Computed values

the Bethe-Salpeter equation (on r²SCAN's bands) run on SrHCl (space group P4/nmm) finished: lowest singlet exciton binding energy from the Bethe–Salpeter equation = 0.535 eV, splitting between the lowest singlet and the lowest bright exciton = 0.000 meV, total oscillator strength density of the lowest-lying bright exciton = 0.82 per nm³, oscillator strength of the first bright exciton along its strongest polarization direction = 2.5 per nm³, ΔE_ST = 403.6 meV
the Bethe-Salpeter equation (on r²SCAN's bands) run on YScCF2 (space group P3m1) finished: lowest singlet exciton binding energy from the Bethe–Salpeter equation = 0.312 eV, splitting between the lowest singlet and the lowest bright exciton = 10 meV, total oscillator strength density of the lowest-lying bright exciton = 3.83 per nm³, oscillator strength of the first bright exciton along its strongest polarization direction = 5.7 per nm³, ΔE_ST = 62.3 meV
the Bethe-Salpeter equation (on r²SCAN's bands) run on PdZrCl6 (space group C2/m) finished: lowest singlet exciton binding energy from the Bethe–Salpeter equation = 1.793 eV, ΔE_ST = 682.4 meV
the Bethe-Salpeter equation (on r²SCAN's bands) run on SnB2O3F2 (space group P31m), gap: G0W0 finished: lowest singlet exciton binding energy from the Bethe–Salpeter equation = 0.923 eV, splitting between the lowest singlet and the lowest bright exciton = 0.000 meV, total oscillator strength density of the lowest-lying bright exciton = 9.64 per nm³, oscillator strength of the first bright exciton along its strongest polarization direction = 14.5 per nm³, ΔE_ST = 1431.1 meV
the Bethe-Salpeter equation (on r²SCAN's bands) run on Ba2AsBr (space group R-3m) finished: lowest singlet exciton binding energy from the Bethe–Salpeter equation = 0.246 eV, splitting between the lowest singlet and the lowest bright exciton = 9 meV, total oscillator strength density of the lowest-lying bright exciton = 0.59 per nm³
the Bethe-Salpeter equation (on r²SCAN's bands) run on Li3Ge4Cl11 (space group P-1) finished: lowest singlet exciton binding energy from the Bethe–Salpeter equation = 0.799 eV, splitting between the lowest singlet and the lowest bright exciton = 0.000 meV, energy of the first non-dark singlet exciton relative to the lowest singlet = 0.000 meV, total oscillator strength density of the lowest-lying bright exciton = 6.22 per nm³, oscillator strength of the first bright exciton along its strongest polarization direction = 18.7 per nm³, ΔE_ST = 400.6 meV
the Bethe-Salpeter equation (on r²SCAN's bands) run on Ba3SnSi2O9 (space group C2/c), gap: G0W0 finished: lowest singlet exciton binding energy from the Bethe–Salpeter equation = 1.229 eV, splitting between the lowest singlet and the lowest bright exciton = 154 meV, energy of the first non-dark singlet exciton relative to the lowest singlet = 0.000 meV, total oscillator strength density of the lowest-lying bright exciton = 0.37 per nm³, oscillator strength of the first bright exciton along its strongest polarization direction = 1.1 per nm³, ΔE_ST = 449.9 meV
the Bethe-Salpeter equation (on r²SCAN's bands) run on antifluorite Rb2O (space group Fm-3m) finished: lowest singlet exciton binding energy from the Bethe–Salpeter equation = 0.616 eV
the Bethe-Salpeter equation (on r²SCAN's bands) run on CHAsO (space group Pmn21) finished: lowest singlet exciton binding energy from the Bethe–Salpeter equation = 0.440 eV, total oscillator strength density of the lowest-lying bright exciton = 0.95 per nm³, oscillator strength of the first bright exciton along its strongest polarization direction = 2.9 per nm³, ΔE_ST = 34.6 meV
the Bethe-Salpeter equation (on r²SCAN's bands) run on Br3Cl (space group Pma2) finished: lowest singlet exciton binding energy from the Bethe–Salpeter equation = 1.239 eV, splitting between the lowest singlet and the lowest bright exciton = 90 meV, total oscillator strength density of the lowest-lying bright exciton = 0.36 per nm³, oscillator strength of the first bright exciton along its strongest polarization direction = 1.1 per nm³, ΔE_ST = 515.4 meV
the Bethe-Salpeter equation (on r²SCAN's bands) run on double perovskite Ba2ScNbO6 (space group Fm-3m) finished: lowest singlet exciton binding energy from the Bethe–Salpeter equation = 0.617 eV, splitting between the lowest singlet and the lowest bright exciton = 454 meV, energy of the first non-dark singlet exciton relative to the lowest singlet = 454 meV, total oscillator strength density of the lowest-lying bright exciton = 2.46 per nm³, oscillator strength of the first bright exciton along its strongest polarization direction = 2.5 per nm³, ΔE_ST = 124.1 meV
the Bethe-Salpeter equation (on r²SCAN's bands) run on BaSeO3 (space group P21/m) finished: lowest singlet exciton binding energy from the Bethe–Salpeter equation = 1.055 eV, splitting between the lowest singlet and the lowest bright exciton = 0.000 meV, total oscillator strength density of the lowest-lying bright exciton = 0.75 per nm³, oscillator strength of the first bright exciton along its strongest polarization direction = 2.3 per nm³, ΔE_ST = 870.3 meV
the Bethe-Salpeter equation (on r²SCAN's bands) run on Si4O7S (space group R3m) finished: lowest singlet exciton binding energy from the Bethe–Salpeter equation = 2.331 eV, energy of the first non-dark singlet exciton relative to the lowest singlet = 0.000 meV, ΔE_ST = 398.2 meV
the Bethe-Salpeter equation (on r²SCAN's bands) run on Au2O3 (space group Fdd2), gap: G0W0 finished: lowest singlet exciton binding energy from the Bethe–Salpeter equation = 0.410 eV, energy of the first non-dark singlet exciton relative to the lowest singlet = 0.000 meV, ΔE_ST = 201.7 meV
the Bethe-Salpeter equation (on r²SCAN's bands) run on RbVCl3F3 (space group R3m) finished: lowest singlet exciton binding energy from the Bethe–Salpeter equation = 2.243 eV, splitting between the lowest singlet and the lowest bright exciton = 456 meV, total oscillator strength density of the lowest-lying bright exciton = 0.50 per nm³, ΔE_ST = 309.8 meV
the Bethe-Salpeter equation (on r²SCAN's bands) run on Sr(HF2)2 (space group P4/mmm), gap: G0W0 finished: lowest singlet exciton binding energy from the Bethe–Salpeter equation = 1.994 eV, splitting between the lowest singlet and the lowest bright exciton = 492 meV, energy of the first non-dark singlet exciton relative to the lowest singlet = 492 meV, total oscillator strength density of the lowest-lying bright exciton = 3.67 per nm³, oscillator strength of the first bright exciton along its strongest polarization direction = 11.0 per nm³, ΔE_ST = 238.3 meV
the Bethe-Salpeter equation (on r²SCAN's bands) run on ThO2 (space group Fm-3m) finished: lowest singlet exciton binding energy from the Bethe–Salpeter equation = 0.630 eV, splitting between the lowest singlet and the lowest bright exciton = 183 meV, total oscillator strength density of the lowest-lying bright exciton = 1.34 per nm³, ΔE_ST = 234.9 meV
the Bethe-Salpeter equation (on r²SCAN's bands) run on BeP2O4F4 (space group C2), gap: G0W0 finished: lowest singlet exciton binding energy from the Bethe–Salpeter equation = 2.046 eV, splitting between the lowest singlet and the lowest bright exciton = 0.000 meV, energy of the first non-dark singlet exciton relative to the lowest singlet = 0.000 meV, total oscillator strength density of the lowest-lying bright exciton = 0.15 per nm³, oscillator strength of the first bright exciton along its strongest polarization direction = 0.5 per nm³, ΔE_ST = 411.2 meV
the Bethe-Salpeter equation (on r²SCAN's bands) run on Ca3Zr2TiO9 (space group P3c1), gap: HSE06 finished: lowest singlet exciton binding energy from the Bethe–Salpeter equation = 1.128 eV, splitting between the lowest singlet and the lowest bright exciton = 317 meV, energy of the first non-dark singlet exciton relative to the lowest singlet = 216 meV, total oscillator strength density of the lowest-lying bright exciton = 0.14 per nm³, oscillator strength of the first bright exciton along its strongest polarization direction = 0.2 per nm³, ΔE_ST = 194.1 meV
the Bethe-Salpeter equation (on r²SCAN's bands) run on CsPO3 (space group Pnma), gap: G0W0 finished: lowest singlet exciton binding energy from the Bethe–Salpeter equation = 1.168 eV, splitting between the lowest singlet and the lowest bright exciton = 0.000 meV, energy of the first non-dark singlet exciton relative to the lowest singlet = 0.000 meV, total oscillator strength density of the lowest-lying bright exciton = 0.19 per nm³, oscillator strength of the first bright exciton along its strongest polarization direction = 0.6 per nm³, ΔE_ST = 162.5 meV
the Bethe-Salpeter equation (on r²SCAN's bands) run on RbLiCl2 (space group Cmcm), gap: G0W0 finished: lowest singlet exciton binding energy from the Bethe–Salpeter equation = 1.090 eV, splitting between the lowest singlet and the lowest bright exciton = 0.000 meV, total oscillator strength density of the lowest-lying bright exciton = 2.42 per nm³, ΔE_ST = 189.4 meV
the Bethe-Salpeter equation (on r²SCAN's bands) run on K2UO4 (space group I4/mmm) finished: lowest singlet exciton binding energy from the Bethe–Salpeter equation = 1.574 eV, splitting between the lowest singlet and the lowest bright exciton = 836 meV, total oscillator strength density of the lowest-lying bright exciton = 2.28 per nm³, ΔE_ST = 634.7 meV
the Bethe-Salpeter equation (on r²SCAN's bands) run on Cs2AlBrF4 (space group P4/mmm) finished: lowest singlet exciton binding energy from the Bethe–Salpeter equation = 0.902 eV, splitting between the lowest singlet and the lowest bright exciton = 0.000 meV, total oscillator strength density of the lowest-lying bright exciton = 0.65 per nm³, ΔE_ST = 59.6 meV
the Bethe-Salpeter equation (on r²SCAN's bands) run on SnF2 (space group C2/c) finished: lowest singlet exciton binding energy from the Bethe–Salpeter equation = 0.600 eV, splitting between the lowest singlet and the lowest bright exciton = 0.000 meV, energy of the first non-dark singlet exciton relative to the lowest singlet = 0.000 meV, total oscillator strength density of the lowest-lying bright exciton = 6.05 per nm³, oscillator strength of the first bright exciton along its strongest polarization direction = 18.1 per nm³, ΔE_ST = 928.3 meV